Simulation summary

rhombohedral Mn$_{2}$FePd$_{3}$Ni$_{3}$ (R32) by r2SCAN+rVV10 (remark: not the ground state; doubtful: it includes the strain energy of another functional's geometry) → E$_{form}$ -0.09 eV/atom
IrPt3Sb8 (R-3) by LDA (remark: doubtful: it includes the strain energy of another functional's geometry) → E$_{form}$ -0.45 eV/atom
orthorhombic SrPd$_{5}$Bi$_{2}$ (Immm) by r2SCAN+SOC (remark: doubtful: it includes the strain energy of another functional's geometry) → E$_{form}$ -0.36 eV/atom
triclinic As$_{4}$S$_{3}$O (P1) by rVV10 → E$_{form}$ -0.30 eV/atom